At the DFT (r2SCAN) level, PdAg$_{5}$Au$_{4}$ (P4/mmm, tetragonal) shows a Fermi-level DOS projected onto Pd 4d orbitals (per eV per Pd atom) of 0.48, a Fermi-level DOS projected onto Ag 4d orbitals (per eV per Ag atom) of 0.047 and a Fermi-level DOS projected onto Au 5d orbitals (per eV per Au atom) of 0.071.
At the DFT (r2SCAN) level, BaPd$_{4}$F$_{12}$ (Im$\bar{3}$m, cubic) shows a Fermi-level DOS projected onto Ba 5d orbitals (per eV per Ba atom) of 0.003, a Fermi-level DOS projected onto Pd 4d orbitals (per eV per Pd atom) of 0.37 and a Fermi-level DOS projected onto F 2p orbitals (per eV per F atom) of 0.066.
According to DFT (r2SCAN), CaMn$_{6}$GaGe$_{5}$ (P$\bar{6}$m2, hexagonal) has a Fermi-level DOS projected onto Ca 3d orbitals (per eV per Ca atom) of 0.22, a Fermi-level DOS projected onto Mn 3d orbitals (per eV per Mn atom) of 0.58, a Fermi-level DOS projected onto Ga 4s orbitals (per eV per Ga atom) of 0.026, a Fermi-level DOS projected onto Ga 4p orbitals (per eV per Ga atom) of 0.15, a Fermi-level DOS projected onto Ge 4s orbitals (per eV per Ge atom) of 0.024 and a Fermi-level DOS projected onto Ge 4p orbitals (per eV per Ge atom) of 0.23.
According to DFT (r2SCAN), V$_{4}$GeC$_{2}$ (R$\bar{3}$m, rhombohedral) has a Fermi-level DOS projected onto V 3d orbitals (per eV per V atom) of 0.98, a Fermi-level DOS projected onto Ge 4s orbitals (per eV per Ge atom) of 0.047, a Fermi-level DOS projected onto Ge 4p orbitals (per eV per Ge atom) of 0.14 and a Fermi-level DOS projected onto C 2p orbitals (per eV per C atom) of 0.057.
At the DFT (r2SCAN) level, Sc$_{4}$CoCu$_{2}$Al (R$\bar{3}$m, rhombohedral) shows a Fermi-level DOS projected onto Sc 3d orbitals (per eV per Sc atom) of 0.74, a Fermi-level DOS projected onto Co 3d orbitals (per eV per Co atom) of 0.34, a Fermi-level DOS projected onto Cu 3d orbitals (per eV per Cu atom) of 0.14 and a Fermi-level DOS projected onto Al 3p orbitals (per eV per Al atom) of 0.33.
At the DFT (r2SCAN) level, YFeGe3 (I4mm) shows a Fermi-level DOS projected onto Y 4d orbitals (per eV per Y atom) of 0.25, a Fermi-level DOS projected onto Fe 3d orbitals (per eV per Fe atom) of 1.04, a Fermi-level DOS projected onto Ge 4s orbitals (per eV per Ge atom) of 0.039 and a Fermi-level DOS projected onto Ge 4p orbitals (per eV per Ge atom) of 0.17.
At the DFT (r2SCAN) level, Ti$_{6}$SiBi$_{2}$ (P$\bar{6}$2m, hexagonal) shows a Fermi-level DOS projected onto Ti 3d orbitals (per eV per Ti atom) of 0.88, a Fermi-level DOS projected onto Si 3p orbitals (per eV per Si atom) of 0.078, a Fermi-level DOS projected onto Bi 6s orbitals (per eV per Bi atom) of 0.003 and a Fermi-level DOS projected onto Bi 6p orbitals (per eV per Bi atom) of 0.047.
According to DFT (r2SCAN), ScMgB4 (Immm) has a Fermi-level DOS projected onto Sc 3d orbitals (per eV per Sc atom) of 0.32 and a Fermi-level DOS projected onto B 2p orbitals (per eV per B atom) of 0.15.
At the DFT (r2SCAN) level, La2Ir3CuGe4 (P-4m2) shows a Fermi-level DOS projected onto La 5d orbitals (per eV per La atom) of 0.63, a Fermi-level DOS projected onto La 4f orbitals (per eV per La atom) of 0.077, a Fermi-level DOS projected onto Ir 5d orbitals (per eV per Ir atom) of 0.52, a Fermi-level DOS projected onto Cu 3d orbitals (per eV per Cu atom) of 0.13, a Fermi-level DOS projected onto Ge 4s orbitals (per eV per Ge atom) of 0.025 and a Fermi-level DOS projected onto Ge 4p orbitals (per eV per Ge atom) of 0.38.
At the DFT (r2SCAN) level, Ti$_{3}$NbZn (C2/m, monoclinic) shows a Fermi-level DOS projected onto Ti 3d orbitals (per eV per Ti atom) of 1.02, a Fermi-level DOS projected onto Nb 4d orbitals (per eV per Nb atom) of 0.73 and a Fermi-level DOS projected onto Zn 3d orbitals (per eV per Zn atom) of 0.016.
According to DFT (r2SCAN), MnCu$_{4}$Au (F$\bar{4}$3m, cubic) has a Fermi-level DOS projected onto Mn 3d orbitals (per eV per Mn atom) of 0.36, a Fermi-level DOS projected onto Cu 3d orbitals (per eV per Cu atom) of 0.11 and a Fermi-level DOS projected onto Au 5d orbitals (per eV per Au atom) of 0.075.
At the DFT (r2SCAN) level, AuRh$_{2}$Se$_{4}$ (Fd$\bar{3}$m, cubic) shows a Fermi-level DOS projected onto Au 5d orbitals (per eV per Au atom) of 0.41, a Fermi-level DOS projected onto Rh 4d orbitals (per eV per Rh atom) of 0.57 and a Fermi-level DOS projected onto Se 4p orbitals (per eV per Se atom) of 0.66.
According to DFT (r2SCAN), TaRu$_{2}$Rh (P4/mmm, tetragonal) has a Fermi-level DOS projected onto Ta 5d orbitals (per eV per Ta atom) of 0.42, a Fermi-level DOS projected onto Ru 4d orbitals (per eV per Ru atom) of 1.13 and a Fermi-level DOS projected onto Rh 4d orbitals (per eV per Rh atom) of 0.58.
At the DFT (r2SCAN) level, Ta4CuP (P4/mcc) shows a Fermi-level DOS projected onto Ta 5d orbitals (per eV per Ta atom) of 0.81, a Fermi-level DOS projected onto Cu 3d orbitals (per eV per Cu atom) of 0.19 and a Fermi-level DOS projected onto P 3p orbitals (per eV per P atom) of 0.086.
At the DFT (r2SCAN) level, Pd$_{8}$AlSe$_{2}$ (C2/m, monoclinic) shows a Fermi-level DOS projected onto Pd 4d orbitals (per eV per Pd atom) of 0.35, a Fermi-level DOS projected onto Al 3p orbitals (per eV per Al atom) of 0.25 and a Fermi-level DOS projected onto Se 4p orbitals (per eV per Se atom) of 0.54.
At the DFT (r2SCAN) level, Pd$_{4}$Cu$_{3}$As (I4/mmm, tetragonal) shows a Fermi-level DOS projected onto Pd 4d orbitals (per eV per Pd atom) of 0.28, a Fermi-level DOS projected onto Cu 3d orbitals (per eV per Cu atom) of 0.14, a Fermi-level DOS projected onto As 4s orbitals (per eV per As atom) of 0.13 and a Fermi-level DOS projected onto As 4p orbitals (per eV per As atom) of 0.52.